Simulation summary

When a self-trapped electron in BaTi2O5 (Pnma) is calculated with r2SCAN, the E<sub>ST</sub> is 0.26 eV, the E<sub>c</sub> − E<sub>t</sub> is 0.87 eV, the distortion energy E<sub>dist</sub> is 0.61 eV and the hopping barrier is 0.05 eV.
When electron self-trapping in Ag<sub>10</sub>Si<sub>4</sub>O<sub>13</sub> (P-1, No. 2) is calculated with r2SCAN (remark: no self-trapped carrier was found), the E<sub>ST</sub> is 0.00 eV.
We ran r2SCAN on a self-localized hole in BaBi<sub>2</sub>O<sub>6</sub> (P-31m, No. 162) and found that its E<sub>ST</sub> is 0.67 eV, its trap level above the valence band edge is 2.07 eV and its distortion energy E<sub>dist</sub> is 1.40 eV.
When electron self-trapping in C<sub>2</sub>H<sub>9</sub>BKN (P2<sub>1</sub>/c, No. 14) is calculated with r2SCAN+rVV10 (remark: no self-trapped carrier was found), the E<sub>ST</sub> is 0.00 eV.
When electron self-trapping in BiSb<sub>3</sub>Se<sub>6</sub> (P2<sub>1</sub>/m, No. 11) is calculated with r2SCAN+rVV10 (remark: no self-trapped carrier was found), the E<sub>ST</sub> is 0.00 eV.
When electron self-trapping in AgCu<sub>2</sub>PSe<sub>4</sub> (I-42m, No. 121) is calculated with r2SCAN (remark: no self-trapped carrier was found), the E<sub>ST</sub> is 0.00 eV.
We ran r2SCAN+rVV10 on a self-trapped hole in Ga4SnSb2Se (I-42m) (remark: no self-trapped carrier was found) and found that its E<sub>ST</sub> is 0.00 eV.
We ran r2SCAN on a self-trapped hole in V2Te2O9 (P21/c) and found that its E<sub>ST</sub> is 0.37 eV, its trap level above the valence band edge is 1.13 eV and its distortion energy E<sub>dist</sub> is 0.76 eV.
We ran r2SCAN+rVV10 on electron self-trapping in CuAlBr<sub>4</sub> (cuprous aluminum tetrabromide) (P-42c, No. 112) (remark: no self-trapped carrier was found) and found that its E<sub>ST</sub> is 0.00 eV.
When electron self-trapping in Ag<sub>2</sub>HfF<sub>6</sub> (P-62m, No. 189) is calculated with r2SCAN (remark: no self-trapped carrier was found), the E<sub>ST</sub> is 0.00 eV.
We ran r2SCAN+rVV10 on electron self-trapping in C<sub>12</sub>H<sub>10</sub>Dy<sub>2</sub>O<sub>16</sub> (P-1, No. 2) (remark: the carrier may be free) and found that its E<sub>ST</sub> is 0.97 eV, its E<sub>c</sub> − E<sub>t</sub> is 2.10 eV and its distortion energy E<sub>dist</sub> is 1.13 eV.
When a self-localized hole in BaHf(BO<sub>3</sub>)<sub>2</sub> (R-3c, No. 167) is calculated with r2SCAN, the E<sub>ST</sub> is 0.73 eV, the trap level above the valence band edge is 2.05 eV and the distortion energy E<sub>dist</sub> is 1.32 eV.
We ran r2SCAN+rVV10 on a self-localized hole in C<sub>6</sub>H<sub>5</sub>Cl<sub>2</sub>NaO<sub>4</sub>S (P2<sub>1</sub>/c, No. 14) and found that its E<sub>ST</sub> is 0.29 eV, its trap level above the valence band edge is 0.70 eV, its distortion energy E<sub>dist</sub> is 0.41 eV and its hopping barrier is 0.07 eV.
When electron self-trapping in Ag<sub>2</sub>Ti<sub>4</sub>O<sub>9</sub> (C2/m, No. 12) is calculated with r2SCAN, the E<sub>ST</sub> is 0.26 eV, the E<sub>c</sub> − E<sub>t</sub> is 0.89 eV, the distortion energy E<sub>dist</sub> is 0.63 eV and the hopping barrier is 0.13 eV.
When a self-trapped hole in C9H6CrO3 (P21/m) is calculated with r2SCAN+rVV10, the E<sub>ST</sub> is 0.30 eV, the trap level above the valence band edge is 0.72 eV and the distortion energy E<sub>dist</sub> is 0.42 eV.
When electron self-trapping in BaCaZnP<sub>2</sub> (Cmc2<sub>1</sub>, No. 36) is calculated with r2SCAN+rVV10 (remark: no self-trapped carrier was found), the E<sub>ST</sub> is 0.00 eV.